Computed values

compound & symmetry & theory & calculated band gap [eV] \\
\hline
Ti3Cu2Al & P4/mmm & r2SCAN & 0.00 \\
monoclinic K$_{2}$PtF$_{8}$ & C2/m, no. 12 & HSE06 & 1.66 \\